Computed values

| Compound | Space group | Case | Method | Remark | Result |
|---|---|---|---|---|---|
| Ti2Sn3Se10 | P-1 | - | HSE06+D3(BJ) | - | D(E) averaged from about 0.4 eV below to about 0.4 eV above E_F 0.218 states/eV per atom |
| TaMo2S6 | Cm | - | r2SCAN+D3(BJ) | - | a-axis lattice constant 16.82 Å; lattice parameter b 3.235 Å; c-axis length 6.311 Å; density 5.725 g cm⁻³; mean NN distance 2.409 Å; lattice parameter β (conventional cell) 107.2 deg |
| AuSnSbTe3 | P21/m | (010) surface, 8.6 Å film | DFT (PBEsol) | - | mean NN distance 2.790 Å; height difference between the highest and lowest nuclei in the film 7.033 Å; minimum interatomic distance 2.705 Å |
| Ti2NbSn | Ama2 | - | PET-OMat-S (machine-learned potential) | without LO-TO splitting | maximum zone-center phonon frequency (no LO-TO splitting) 286 cm⁻¹ |
| Mg-Y-Ir-Pt compound Mg₃Y₃IrPt₂ | P6̄2m, No. 189 | (101̄0) face, 12.6 Å film | HISS | - | calculated bandgap energy 0.0 eV |
| BaVO₂H | Pmmm, No. 47 | - | PBEsol+DMFT | - | largest persistent d-electron local moment in the paramagnet 1.840 Bohr magnetons; largest instantaneous d-shell magnetic moment 2.191 Bohr magnetons |
| Pt-Cu compound PtCu₂ | P3̄m1, No. 164 | (101̄0) face, 11.6 Å film | hybrid DFT (HSE06) | - | D(E) averaged from about 0.2 eV below to about 0.2 eV above E_F 0.319 states/eV per atom |
| Pd-Cu-Sn compound Pd₂CuSn | P4/mmm, No. 123 | neutral Sn on the Cu site, 32-atom cell | DFT (r2SCAN) | - | average nearest-neighbor outward relaxation at the defect site 0.076 Å; maximum host-atom displacement 0.179 Å |
| FrMnO6At | P312 | - | DFT (PBEsol) | not the ground state; doubtful: the moment doesn't fit the electron count, so bands are partly filled on this k-mesh | max. atomic spin moment m_s 2.230 Bohr magnetons |
| ordered LaCd₀.₅Zn₀.₅PO | P4̄m2, No. 115 | - | DFT (PBEsol) | - | cell volume per atom 18 Å3/atom |
| zirconium palladium germanide ZrPdGe | Pnma, No. 62 | (010) face, 7.9 Å film | HLE17 | - | work function 4.7 eV |
| Hf2Ta3VC6 | C2/m | (100) surface, 9.4 Å film | r2SCAN+SOC | doubtful: it includes the strain energy of another functional's geometry | γ_surf 3.7 J/m2 |